DFT results

crystal, symmetry, theory, modulus of rigidity (G) [GPa], modulus of elasticity [GPa], Poisson's ratio (μ), ρ [g/cm3], incompressibility K [GPa], universal anisotropy factor AU
In3AsTe3, Cm, r2SCAN+rVV10, 17.6, 45.0, 0.28, 5.68, 33.3, 0.98